According to r²SCAN, MnFe2Pd4Pt5 (space group Pmm2) (+2% uniaxial strain along [010]) has a DOS within ~0.4 eV of EF of 0.662 states/eV per atom, a spin polarization near the Fermi level of -20.41 % and a largest atomic spin magnetic moment of 4.034 μB. According to PBE, MoW2Nb (space group C2/m, No. 12) (C2/m ordering, 44% unlike pairs) has a DOS within ~0.4 eV of EF of 0.446 states/eV per atom.